{"formula": "O dangling bond (backed by one Si) with added H near the interface of SiO2 on Si0.5Ge0.5(001) strained to Si", "case": "5.5 Å deep in a-SiO2, measured from interface 1", "xc": "HISS", "remark": "one site in one model; a lower structure may be missing; the same calculation in HSE06 missed its lab check", "E_bind(H) (relative to the isolated atom, ε_F at the VBM of Si0.5Ge0.5, positive if exothermic) [eV]": 5.04, "E_bind(H) (isolated-atom reference, exothermic positive, E_F at midgap of Si0.5Ge0.5) [eV]": 4.55, "E_b vs. free H atom (E_F = E_c of Si0.5Ge0.5, > 0 if bound) [eV]": 4.06}
{"formula": "O vacancy plus H close to the interface between monoclinic-phase HfO2(001) and amorphous SiO2", "case": "0.5 Å from interface 2 in m-HfO2", "xc": "r2SCAN", "remark": "one site in one model; includes a wider rearrangement of the stack; the passivant doesn't stay bonded at the defect; its depth differs with its charge; not checked against measurements", "energy released on binding a free H atom, with the defect in charge state +2 both before and after [eV]": 2.22, "binding energy (positive if bound) relative to a free H atom (Fermi level at the VBM of monoclinic HfO2) [eV]": 4.63}
{"formula": "Si vacancy with added H near the interface of SiO2 on 4H-SiC(11-20)", "case": "interface 1, 2.3 Å inside the 4H-SiC", "xc": "r2SCAN", "remark": "one site in one model; the defect moves or rebonds away from this site; a broken-symmetry spin state; the passivant doesn't stay bonded at the defect; its rebonding leaves an atom further out short of a bond; its depth differs with its charge; not checked against measurements", "energy released on binding a free H atom, with the defect in charge state 0 both before and after [eV]": 3.89}
{"formula": "P on Si's site with added H near the interface of HfO2/SiO2 on Si0.75Ge0.25(001) strained to Si", "case": "2.1 Å into the Si0.75Ge0.25 from interface 1, the upper (001) face of Si0.75Ge0.25 against SiO2", "xc": "HISS", "remark": "one site in one model; includes a wider rearrangement of the stack; not checked against measurements", "energy released on binding a free H atom, with the defect in charge state 0 both before and after [eV]": 3.13, "E_bind(H) (relative to the isolated atom, ε_F at the VBM of Si0.75Ge0.25, positive if exothermic) [eV]": 2.47, "E_bind(H) (isolated-atom reference, exothermic positive, E_F at midgap of Si0.75Ge0.25) [eV]": 3.05, "E_b vs. free H atom (E_F = E_c of Si0.75Ge0.25, > 0 if bound) [eV]": 3.13}
{"formula": "substitutional N on the O site plus added H near the a-SiO2/a-InGaZnO4 heterointerface (interface model 2)", "case": "6.4 Å deep in a-InGaZnO4, measured from interface 1", "xc": "HSE06", "remark": "one site in one model; includes a wider rearrangement of the stack; an unsure charge correction; the defect moves or rebonds away from this site; its depth differs with its charge; not checked against measurements", "energy released on binding a free H atom, with the defect in charge state +4 both before and after [eV]": 2.72}
{"formula": "HfO2/SiO2 stack on Si(110)", "case": "Si dangling bond (backed by three Si, a centre of the Pb family) with added H near the interface, 0.9 Å beneath the top (110) surface of Si in contact with SiO2, interface 1", "xc": "HISS", "remark": "one site in one model; a lower structure may be missing; the same calculation in HSE06 missed its lab check", "energy released on binding a free H atom, with the defect in charge state 0 both before and after [eV]": 3.08, "dissociation energy to release a free H atom with the Fermi level at the VBM of Si (positive if bound) [eV]": 2.66, "energy required to remove H as a free atom with E_F at the center of the Si bandgap [eV]": 3.08, "H binding energy with respect to the isolated atom, Fermi energy at the conduction-band edge of Si (positive if binding is favourable) [eV]": 3.08}
{"formula": "C replacing O, plus added H, near the interface of an amorphous Al2O3 layer on amorphous InGaZn4O7", "case": "1.9 Å deep in a-InGaZn4O7, measured from interface 1", "xc": "r2SCAN", "remark": "one site in one model; includes a wider rearrangement of the stack; the passivant doesn't stay bonded at the defect; its depth differs with its charge; not checked against measurements", "energy released on binding a free H atom, with the defect in charge state +2 both before and after [eV]": 2.29}
{"formula": "V_O–H complex near the a-Al2O3/a-InGaZnO4 interface", "case": "0.4 Å deep in a-Al2O3, measured from interface 2", "xc": "HSE06", "remark": "one site in one model; the defect moves or rebonds away from this site; an unsure charge correction; a lower structure may be missing; the passivant doesn't stay bonded at the defect; its depth differs with its charge; not checked against measurements", "E_bind of H (isolated-atom reference, positive = stable against loss of the atom), E_F at mid-gap of amorphous InGaZnO4 [eV]": 4.20, "binding energy of H relative to a free H atom (positive if bound), Fermi level at the CBM of amorphous InGaZnO4 [eV]": 2.89}
{"formula": "an N dangling bond (backed by two Si and one Ga) with added H near the interface of Si3N4 on the polar faces of Al0.25Ga0.75N", "case": "1.3 Å into the amorphous Si3N4 from interface 1, the metal face, (0001), of Al0.25Ga0.75N against Si3N4", "xc": "HISS", "remark": "one site in one model; the carrier is trapped on other atoms nearby; a lower structure may be missing; a form with H as a separate proton is probably lower; not checked against measurements", "energy released on binding a free H atom, with the defect in charge state 0 both before and after [eV]": 4.54}